First-principles data

bare monoclinic HfO2(001), surface Hf atom (bonded to 6 O; 0.9 Å below the adsorbate-free surface's top heavy atom) beside reacted Si2H6 (split into H5Si2 (on Hf and O) and H (on Hf)), coverage 0.95 per nm²
functional: r2SCAN ΔSCF on r2SCAN+rVV10 geometries
remark: its lab check passed, but had no case like this; the surface is metastable, as it has a lower form; other products may be lower; less sure for a transition metal in a compound
XPS chemical shift of Hf 4f7/2 from the substrate component: -0.04 eV
initial-state component of the Hf 4f7/2 binding energy shift with respect to the substrate line: -0.15 eV
screening component of the substrate-referenced hafnium 4f7/2 binding-energy shift: 0.11 eV

α-cristobalite SiO2(101) with 4.9 single silanols per nm², Sb atom (in Br2Sb; bonded to 2 Br, and to O of the surface) of the adsorbed product of the step O-H* + SbBr3 → O-SbBr2* + HBr, coverage 0.61 per nm²
functional: PBEsol ΔSCF on r2SCAN+rVV10 geometries
remark: its lab check passed, but had no case like this; its calibration, in a metal, may not carry over; the product may have lower forms; less sure, as electrons probably drifted into a level that the hole pulls down
Sb 3d5/2 core-level binding energy (CLBE, from the surface's pre-adsorption vacuum level, aligned to one measured peak): 536.37 eV